| Crystal | Space group | Functional | Result |
|---|---|---|---|
| sodium copper tin fluoride NaCu2SnF8 | Cmmm | r²SCAN+U | magnitude of the Cu quadrupole coupling constant 62.9 MHz; max. NQR freq. (Cu) 32.0 MHz; zz component of the Sn electric-field-gradient tensor in its principal axis system 9.45 ×10²¹ V/m²; asymmetry parameter of the electric field gradient at Sn 0.22 |
| Ca2ZnSb | Amm2 | r²SCAN+rVV10 | magnitude of the Sb quadrupole coupling constant 130 MHz; max. NQR freq. (Sb) 38.8 MHz |
| Mg2InBi | P21/m | r²SCAN+rVV10 | magnitude of the Bi quadrupole coupling constant 427 MHz; max. NQR freq. (Bi) 71.1 MHz |
| SrZrSi2O7 | C2 | r²SCAN | magnitude of the Zr quadrupole coupling constant 27.2 MHz; max. NQR freq. (Zr) 7.90 MHz; zz component of the Si electric-field-gradient tensor in its principal axis system 2.33 ×10²¹ V/m²; asymmetry parameter of the electric field gradient at Si 0.98 |